DFT results

When CH<sub>3</sub>CCH(ads) → CH<sub>2</sub>CCH(ads) + H(ads) on Si-terminated CoSi<sub>2</sub>(111) is calculated with harmonic transition-state theory on RPBE//rev-vdW-DF2, the log₁₀ of the forward rate constant k<sub>f</sub> (s⁻¹) at 200 °C is -2.5, the log₁₀ of the forward rate constant k<sub>f</sub> (s⁻¹) at 300 °C is 0.2, the log₁₀ of the forward rate constant k<sub>f</sub> (s⁻¹) at 400 °C is 2.1, the log10(k<sub>rev</sub>/s⁻¹) at 300 °C, per site at unit coverages is 6.2 and the reactive sticking coefficient at 300 °C (log10) is -5.1.
We ran harmonic transition-state theory on optB88-vdW//rev-vdW-DF2 on the reaction Co(CH3CH(CH3)NCHCHNC(CH3)CH3)(iPr-dad)* → Co(iPr-dad)* + CH3CH(CH3)NCHCHNC(CH3)CH3* on Al/Co-terminated CoAl(110) (iPr-dad: 1,4-diisopropyl-1,4-diazabutadiene) (remark: the same calculation in rev-vdW-DF2 missed its lab check on barriers; the program warned about an electronic state; the barrier may be far too high, as the path may not begin at the reactant's lowest pose) and found that its log₁₀ of the forward rate constant k<sub>f</sub> (s⁻¹) at 200 °C is -2.4, its log₁₀ of the forward rate constant k<sub>f</sub> (s⁻¹) at 300 °C is 0.3 and its log₁₀ of the forward rate constant k<sub>f</sub> (s⁻¹) at 400 °C is 2.2.
We ran harmonic transition-state theory on RPBE//rev-vdW-DF2 on the reaction Ti(N(CH3)2)2* → Ti(N(CH3)2)* + N(CH3)2* on Al-terminated Al3Ti(110) and found that its log₁₀ of the forward rate constant k<sub>f</sub> (s⁻¹) at 200 °C is 1.2, its log₁₀ of the forward rate constant k<sub>f</sub> (s⁻¹) at 300 °C is 3.2 and its log₁₀ of the forward rate constant k<sub>f</sub> (s⁻¹) at 400 °C is 4.6.
When the surface reaction NH<sub>3</sub>* + I* ⟶ NH<sub>2</sub>* + HI* on the N/Ti-terminated TiN(100) slab is calculated with harmonic transition-state theory on rev-vdW-DF2 (remark: this method missed its lab check on barriers; a lower minimum lies just before the saddle), the log10 of the forward rate constant in s⁻¹ at 200 °C, per site at unit coverages is -6.4, the log10 of the forward rate constant in s⁻¹ at 300 °C, per site at unit coverages is -3.0 and the log10 of the forward rate constant in s⁻¹ at 400 °C, per site at unit coverages is -0.6.
When splitting of Co(CH<sub>2</sub>CHCH<sub>2</sub>)(CO)<sub>2</sub>* into Co(CH<sub>2</sub>CHCH<sub>2</sub>)(CO)* + CO* on the mixed cobalt/silicon-terminated CoSi(100) surface is calculated with harmonic transition-state theory on r2SCAN+rVV10//rev-vdW-DF2 (remark: the same calculation in rev-vdW-DF2 missed its lab check on barriers; the barrier may be too low, as DFT didn't follow the whole path; the slab's lower magnetic state isn't used), the log₁₀ of the forward rate constant k<sub>f</sub> (s⁻¹) at 200 °C is 10.5, the log₁₀ of the forward rate constant k<sub>f</sub> (s⁻¹) at 300 °C is 10.9, the log₁₀ of the forward rate constant k<sub>f</sub> (s⁻¹) at 400 °C is 11.2 and the log10(k<sub>rev</sub>/s⁻¹) at 300 °C, per site at unit coverages is 4.7.
When CH<sub>3</sub>CCHCCH<sub>3</sub>(a) → CH<sub>3</sub>CCHCCH<sub>2</sub>(a) + H(a) on NiAl(110)-Al/Ni is calculated with harmonic transition-state theory on rev-vdW-DF2 (remark: this method missed its lab check on barriers), the log₁₀ of the forward rate constant k<sub>f</sub> (s⁻¹) at 200 °C is 8.4, the log₁₀ of the forward rate constant k<sub>f</sub> (s⁻¹) at 300 °C is 9.1, the log₁₀ of the forward rate constant k<sub>f</sub> (s⁻¹) at 400 °C is 9.6 and the log10(k<sub>rev</sub>/s⁻¹) at 300 °C, per site at unit coverages is 7.8.
We ran harmonic transition-state theory on optB88-vdW//rev-vdW-DF2 on the reaction Mo((CH3)3CN)2* → Mo((CH3)3CN)* + (CH3)3CN* on Mo(321) (remark: the same calculation in rev-vdW-DF2 missed its lab check on barriers) and found that its log₁₀ of the forward rate constant k<sub>f</sub> (s⁻¹) at 200 °C is 6.6, its log₁₀ of the forward rate constant k<sub>f</sub> (s⁻¹) at 300 °C is 7.7, its log₁₀ of the forward rate constant k<sub>f</sub> (s⁻¹) at 400 °C is 8.6 and its log10(k<sub>rev</sub>/s⁻¹) at 300 °C, per site at unit coverages is 6.4.
When the reaction C2H5* → C2H4* + H* on Al-terminated γ-TiAl(110) is calculated with harmonic transition-state theory on r2SCAN+rVV10//rev-vdW-DF2 (remark: the same calculation in rev-vdW-DF2 missed its lab check on barriers; the slab's lower magnetic state isn't used), the log₁₀ of the forward rate constant k<sub>f</sub> (s⁻¹) at 200 °C is 3.3, the log₁₀ of the forward rate constant k<sub>f</sub> (s⁻¹) at 300 °C is 4.9, the log₁₀ of the forward rate constant k<sub>f</sub> (s⁻¹) at 400 °C is 6.0 and the log10(k<sub>rev</sub>/s⁻¹) at 300 °C, per site at unit coverages is 6.4.
When the dissociation of adsorbed CH<sub>3</sub>O into adsorbed HCHO and H on Ni/Si-terminated NiSi(010) (b < a < c setting) is calculated with harmonic transition-state theory on rev-vdW-DF2 (remark: this method missed its lab check on barriers), the log₁₀ of the forward rate constant k<sub>f</sub> (s⁻¹) at 200 °C is 0.8, the log₁₀ of the forward rate constant k<sub>f</sub> (s⁻¹) at 300 °C is 2.6, the log₁₀ of the forward rate constant k<sub>f</sub> (s⁻¹) at 400 °C is 4.0 and the log10(k<sub>rev</sub>/s⁻¹) at 300 °C, per site at unit coverages is 0.4.
We ran harmonic transition-state theory on RPBE//rev-vdW-DF2 on cleavage of hydrogen from surface-bound CHNH<sub>2</sub>, with CNH<sub>2</sub> and H both staying adsorbed, on θ-CuAl<sub>2</sub>(001) terminated by aluminum and found that its log₁₀ of the forward rate constant k<sub>f</sub> (s⁻¹) at 200 °C is -2.1, its log₁₀ of the forward rate constant k<sub>f</sub> (s⁻¹) at 300 °C is 0.8, its log₁₀ of the forward rate constant k<sub>f</sub> (s⁻¹) at 400 °C is 2.8 and its log10(k<sub>rev</sub>/s⁻¹) at 300 °C, per site at unit coverages is 10.1.
When the dissociation of CHCHCH* into CHCCH* and H* on Si-terminated hexagonal MoSi<sub>2</sub>(10-11) is calculated with harmonic transition-state theory on rev-vdW-DF2 (remark: this method missed its lab check on barriers), the log₁₀ of the forward rate constant k<sub>f</sub> (s⁻¹) at 200 °C is 1.7, the log₁₀ of the forward rate constant k<sub>f</sub> (s⁻¹) at 300 °C is 3.8, the log₁₀ of the forward rate constant k<sub>f</sub> (s⁻¹) at 400 °C is 5.2 and the log10(k<sub>rev</sub>/s⁻¹) at 300 °C, per site at unit coverages is 4.5.
When the reaction TiBr4* + H* → TiBr3* + HBr* on Si-terminated C54-TiSi2(111) is calculated with harmonic transition-state theory on optB88-vdW//rev-vdW-DF2 (remark: the same calculation in rev-vdW-DF2 missed its lab check on barriers), the log10 of the forward rate constant in s⁻¹ at 200 °C, per site at unit coverages is 1.1, the log10 of the forward rate constant in s⁻¹ at 300 °C, per site at unit coverages is 3.3, the log10 of the forward rate constant in s⁻¹ at 400 °C, per site at unit coverages is 4.8 and the log10(k<sub>rev</sub>/s⁻¹) at 300 °C, per site at unit coverages is 10.5.